Simulation summary

When a neutral Ba interstitial in Ba2SrBr6 (P31m) (27-atom cell, from the pure elements) is calculated with LAK (remark: doubtful: it includes the strain energy of another functional's geometry), the formation energy E$_f$ is 2.92 eV.
When the $\mathrm{Nb_{Mo}}$ defect in Mo$_3$Ni$_2$O$_8$ (P6$_3$mc, No. 186) (1/6 substitution) is calculated with HSE06 hybrid DFT, the largest single-site spin moment (m$_{max}$) is 1.745 μB.
We ran DD-PBE0 on the $\mathrm{Cl_{N}}$ defect in zinc-blende gallium nitride (F$\bar{4}$3m, No. 216) (1/16 substitution) (remark: doubtful: the moment doesn't fit the electron count, so bands are partly filled on this k-mesh) and found that its calculated largest energy gap near the Fermi level is 1.463 eV, its calculated energy gap between occupied and unoccupied states is 0.000 eV, its M$_{tot}$ per cell is 1.5 μB and its largest single-site spin moment (m$_{max}$) is 0.046 μB. Experimentally, undoped GaN (zincblende, F-43m) has a band gap of 3.3 eV (0 K, direct).
We ran DFT-LDA on the $\mathrm{Ti_{Al}}$ defect (site 4 of 5) in Al$_5$In$_3$P$_8$ (R3m, No. 160) (1/20 substitution) and found that its calculated largest energy gap near the Fermi level is 0.593 eV and its calculated energy gap between occupied and unoccupied states is 0.000 eV.
We ran DFT (PBEsol) on the $\mathrm{Cl_{i}}^{×}$ defect in InHgTlCl$_6$ (P312, No. 149) (27-atom supercell, referenced to the pure elements) and found that its formation energy E$_f$ is 0.83 eV.
We ran r2SCAN meta-GGA on ScZrSe3 (P-6c2) and found that its cell volume per atom is 24.4 A^3/atom.
When TiHf$_5$Si$_6$ (C2, No. 5) is calculated with r2SCAN meta-GGA, the cell volume per atom is 16.6 A^3/atom.
When the $\mathrm{Cd_{Zn}}$ defect (next to 3 Hf, 8 Ni and 3 Zn) in Zn$_2$Ni$_3$Hf (P$\bar{3}$m1, No. 164) (1/12 substitution) is calculated with PET-OMat-S (machine-learned potential), the substitution energy E$_{sub}$ is 0.71 eV.
We ran HSE06 hybrid DFT on the $\mathrm{Si_{Al}}$ defect in AlAg$_7$ (Fm$\bar{3}$m, No. 225) (1/4 substitution) and found that its density of states N(E) averaged over approximately E$_F$ ± 0.4 eV is 0.203 states/eV per atom.
When the $\mathrm{In_{Zn}}$ defect in ZnPd$_4$Sc$_2$Y (R$\bar{3}$m, No. 166) (1/4 substitution) is calculated with r2SCAN meta-GGA, the density of states N(E) averaged over approximately E$_F$ ± 0.4 eV is 0.594 states/eV per atom.
We ran PBEsol+U on the $\mathrm{Mn_{Sc}}$ defect (site 2 of 2) in Sc$_4$Ba$_3$O$_9$ (R$\bar{3}$m, No. 166) (1/12 substitution) and found that its M$_{tot}$ per cell is 4 μB and its largest single-site spin moment (m$_{max}$) is 3.798 μB.
When ZnLi$_3$Ir$_2$Mg$_2$ (C222, No. 21) is calculated with TM (remark: doubtful: the cell and its end members may not have kept one structure), the E$_{mix}$ (ref. MgIrZn$_2$ and MgIrLi$_2$, both I4/mmm) is -24.92 meV per atom.